Simulation summary

interstitial H near the interface of SiO2 on relaxed Si0.25Ge0.75(001), 1.0 Å into the amorphous SiO2 from interface 2, bonded to 1 Ge + 1 Si at charge +1, bonded to 1 Si at charge -1
functional: HSE06 hybrid DFT
remark: one site in one model; its depth differs with its charge; this method missed its lab check; includes rebonding
ΔQ between the relaxed geometries of charge states +1 and -1: 11.3 amu^½ Å

interstitial O atom in the vicinity of the a-HfO2/a-In2O3 interface, 6.8 Å into the amorphous In2O3 from interface 1, bonded to 1 In + 2 O at charge +2, bonded to 4 In at charge -2
functional: HSE06 hybrid DFT
remark: one site in one model; the glass itself may hold the carrier; the defect moves or rebonds away from this site; its depth differs with its charge; this method missed its lab check; includes rebonding
ΔQ between the relaxed geometries of charge states +2 and 0: 20.1 amu^½ Å

wurtzite GaN, Ga_i–P_N, net spin 1 μB at charge +2 and 0 μB at charge +1
functional: HSE06 hybrid DFT
remark: one charge is never the lowest (negative U)
mass-weighted atomic displacement between the relaxed +2 and +1 charge states: 4.14 amu^½ Å
maximum atomic displacement between charge states +2 and +1: 0.46 angstrom

cuprite Cu2O, point defect H_i, net spin 1 μB at charge 0 and 0 μB at charge -1, in a metastable form at charge -1
functional: DD-r2SCAN
mass-weighted atomic displacement between the relaxed 0 and -1 charge states: 1.96 amu^½ Å
maximum atomic displacement between charge states 0 and -1: 0.08 angstrom